First-principles data

VNbS4 (Cmmm), at 4 GPa by PBEsol => DOS within ~0.2 eV of EF 0.625 states/eV per atom
ZrCrN2 (P-3m1) by PBE (remark: not the ground state) => DOS within ~0.2 eV of EF 0.317 states/eV per atom, mean Fermi velocity ⟨vF⟩ 3.790 10⁵ m/s, spin polarization near the Fermi level 37.67 %, maximum local spin moment 2.387 Bohr magnetons